We ran r2SCAN+rVV10 on Ba3Bi2O (space group Cmcm) and found that its shear modulus is 19 GPa and its Young's modulus is 47 GPa.

When Ca<sub>3</sub>MgSe<sub>3</sub>Te (space group P4/mmm) is calculated with r2SCAN+rVV10, the shear modulus is 36 GPa and the Young's modulus is 87 GPa.

We ran r2SCAN+rVV10 on YGeCl (space group P4/nmm) and found that its shear modulus is 44 GPa and its Young's modulus is 108 GPa.

When Al<sub>7</sub>Cr<sub>7</sub>GeO<sub>48</sub>Sb<sub>8</sub>Tl (space group Cmm2) is calculated with r2SCAN+U, the shear modulus is 111 GPa and the Young's modulus is 288 GPa.

We ran DFT (r2SCAN) on Gd<sub>25</sub>Mo<sub>3</sub>O<sub>48</sub> (space group R-3) and found that its shear modulus is 56 GPa and its Young's modulus is 150 GPa.

We ran DFT (PBEsol) on GaNiY<sub>2</sub> (space group Amm2) and found that its shear modulus is 23 GPa and its Young's modulus is 62 GPa.

We ran DFT (r2SCAN) on As<sub>3</sub>Cu<sub>2</sub>YZr (space group R3m) and found that its shear modulus is 39 GPa and its Young's modulus is 104 GPa.

We ran DFT (r2SCAN) on GeHf<sub>2</sub>Sc<sub>2</sub>Se<sub>8</sub> (space group C2/m) and found that its shear modulus is 30 GPa and its Young's modulus is 73 GPa.

When Al<sub>2</sub>Hg<sub>3</sub>Li<sub>2</sub>Mg<sub>2</sub>S<sub>9</sub> (space group P1) is calculated with r2SCAN+rVV10, the shear modulus is 19 GPa and the Young's modulus is 52 GPa.

When CsTa8Ga2Sb4 (space group P4/mmm) is calculated with DFT (r2SCAN), the shear modulus is 31 GPa and the Young's modulus is 79 GPa.

We ran DFT (r2SCAN) on B<sub>2</sub>Cd<sub>2</sub>Rh<sub>5</sub>Si (space group P4/mbm) and found that its shear modulus is 90 GPa and its Young's modulus is 237 GPa.

We ran r2SCAN+U on Mg13Mn14O42 (space group R-3) and found that its shear modulus is 87 GPa and its Young's modulus is 222 GPa.

When Cu4ScO5 (space group I4/m) is calculated with r2SCAN+rVV10, the shear modulus is 39 GPa and the Young's modulus is 109 GPa.

We ran DFT (r2SCAN) on Mn₂C (space group Pbcn, #60) and found that its shear modulus is 93 GPa and its Young's modulus is 233 GPa.

When Ba<sub>8</sub>O<sub>24</sub>Ru<sub>7</sub> (space group R-3m) is calculated with DFT (r2SCAN), the shear modulus is 54 GPa and the Young's modulus is 140 GPa.

When N<sub>6</sub>Sr<sub>3</sub>U<sub>2</sub> (space group C2/m) is calculated with DFT (r2SCAN), the shear modulus is 32 GPa and the Young's modulus is 88 GPa.

We ran DFT (r2SCAN) on neodymium iridate (space group R-3) and found that its shear modulus is 53 GPa and its Young's modulus is 143 GPa.

We ran DFT (r2SCAN) on Pd3Te2Se6 (space group R-3) and found that its shear modulus is 17 GPa and its Young's modulus is 47 GPa.

When IrLaRuSi<sub>2</sub> (space group I-4m2) is calculated with DFT (r2SCAN), the shear modulus is 96 GPa and the Young's modulus is 236 GPa.

When ThTe2 (space group P-3m1) is calculated with DFT (r2SCAN), the shear modulus is 9 GPa and the Young's modulus is 22 GPa.

When Sb<sub>2</sub>Sn<sub>4</sub>Te (space group R-3m) is calculated with r2SCAN+rVV10, the shear modulus is 30 GPa and the Young's modulus is 74 GPa.

We ran r2SCAN+rVV10 on Se<sub>3</sub>Zr<sub>2</sub> (space group C2/m) and found that its shear modulus is 44 GPa and its Young's modulus is 110 GPa.

We ran DFT (r2SCAN) on N<sub>6</sub>OZr<sub>6</sub> (space group R3m) and found that its shear modulus is 126 GPa and its Young's modulus is 321 GPa.

We ran DFT (r2SCAN) on B<sub>4</sub>Bi<sub>2</sub>O<sub>10</sub>Sr (space group P-1) and found that its shear modulus is 34 GPa and its Young's modulus is 86 GPa.

When CuReO4 (space group P-43m) is calculated with r2SCAN+U+rVV10, the shear modulus is 20 GPa and the Young's modulus is 56 GPa.

We ran DFT (r2SCAN) on Ni<sub>3</sub>Pt<sub>2</sub>Te (space group P4/nmm) and found that its shear modulus is 37 GPa and its Young's modulus is 91 GPa.

We ran DFT (r2SCAN) on Pd2IrAsTe2 (space group Pnma) and found that its shear modulus is 34 GPa and its Young's modulus is 94 GPa.

When CuIr<sub>2</sub>Ru<sub>2</sub> (space group P-3m1) is calculated with DFT (r2SCAN), the shear modulus is 158 GPa and the Young's modulus is 405 GPa.

When AlNSc<sub>2</sub> (space group P6<sub>3</sub>/mmc) is calculated with DFT (r2SCAN), the shear modulus is 83 GPa and the Young's modulus is 201 GPa.

When Ag<sub>2</sub>HfRb<sub>2</sub>Te<sub>4</sub> (space group P4<sub>2</sub>/mcm) is calculated with DFT (r2SCAN), the shear modulus is 9 GPa and the Young's modulus is 24 GPa.

We ran DFT (r2SCAN) on B<sub>5</sub>Nd<sub>2</sub>Os<sub>3</sub> (space group C2) and found that its shear modulus is 86 GPa and its Young's modulus is 222 GPa.

When O<sub>12</sub>Pb<sub>3</sub>SnTi<sub>2</sub> (space group P-1) is calculated with r2SCAN+rVV10, the shear modulus is 68 GPa and the Young's modulus is 181 GPa.